Calculated properties

r2SCAN run on EuRh2 in Fd-3m, (311) surface, ending in half a plane of Rh over Eu finished: mean in-plane tensile surface stress = 1.8 N/m
r2SCAN run on Ho6Ni2Sn (101) surface in Immm, terminated by half a layer of Sn over HoNi finished: mean in-plane tensile surface stress = -0.1 N/m
r2SCAN run on Cd3SiO5 (001) surface in P4/nmm, terminated by half a layer of Cd over O finished: mean in-plane tensile surface stress = -1.5 N/m
r2SCAN run on ordered Hf0.8Zr0.2N (310) surface in I4/m, terminated by Hf4ZrN5 over Hf4ZrN5 finished: mean in-plane tensile surface stress = 4.6 N/m
r2SCAN run on Mg2WO5 (010) surface in Cmcm, terminated by 2 O over 2 Mg finished: mean in-plane tensile surface stress = 1.0 N/m
r2SCAN run on Co2MnSn in Fm-3m, (100) surface, ending in half a plane of Co over MnSn finished: mean in-plane tensile surface stress = 1.2 N/m
r2SCAN run on Y3Cu4Si4 (100) surface in Immm, terminated by Y3Cu4Si4 over Y3Cu4Si4 finished: mean in-plane tensile surface stress = 1.6 N/m
r2SCAN run on U2Co2In in P4/mbm, (201) surface, ending in Co over U finished: mean in-plane tensile surface stress = 0.7 N/m
r2SCAN run on Y2AuAl6Si4 (10-11) surface in R-3m, terminated by Y over Al finished: mean in-plane tensile surface stress = 0.5 N/m
r2SCAN run on BaBi2F8 (001) surface in C2/m, terminated by half a layer of BaF2 over F finished: mean in-plane tensile surface stress = -0.1 N/m
r²SCAN+U run on BaCo2V2O8 (101) surface in I4_1/acd, terminated by O (out of CoO2) over CoO (out of CoO2) and O finished: mean in-plane tensile surface stress = 0.7 N/m
r2SCAN run on TiRh4In3 in I4/mmm, (001) surface, ending in half a plane of In over 2 Rh finished: mean in-plane tensile surface stress = 0.4 N/m